{"compound": "orthorhombic GaInSbAs", "space_group": "#25", "method": "r²SCAN+D4", "remark": "doubtful: it includes the strain energy of another functional's geometry", "energy of formation [eV per atom]": -0.27}
{"compound": "monoclinic AuAgMo16", "space_group": "#12", "system": "+1.6% uniaxial strain along [100]", "method": "r²SCAN", "density of states within about 0.4 eV of the Fermi level [states/eV per atom]": 0.816, "energy relative to the unstrained cell [meV/atom]": 1.736, "uniaxial stress, positive in tension [GPa]": 2.143}
{"compound": "trigonal GaInAg2O4", "space_group": "#149", "method": "GGA-PBEsol", "mean electron mass [electron masses]": 0.30}
{"compound": "tetragonal Pt3GdGe", "space_group": "#99", "system": "on the lattice of ScPt3Ge", "method": "GGA-PBEsol", "calculated band gap [eV]": 0.00}